DFT results

compound	case	method	remark	O–H distance in the transition state, breaking bond [Å]	imaginary frequency of the transition state (magnitude, rigid slab) [1/cm]	net Bader charge on the adsorbate in the activated complex [e]	ZPE correction to the forward barrier [eV]
CH<sub>3</sub>CH<sub>2</sub>OH* → CH<sub>3</sub>CH<sub>2</sub>O* + H* on Ru(0001) at a TMM precoverage of 2.9 nm⁻²	1.02 nm² cell, tmm: trimethylenemethane	rev-vdW-DF2	-	1.33	1159	-0.34	-0.21
surface reaction CH<sub>3</sub>OH_ads → CH<sub>3</sub>O_ads + H_ads on Mo(321) with 3.0 × 10¹⁴ cm⁻² of preadsorbed (CH<sub>3</sub>)<sub>3</sub>CN	1.67 nm² cell	rev-vdW-DF2	the layer has a lower arrangement that the search missed; the search may have missed a lower arrangement of the layer	1.31	1338	-0.46	-0.22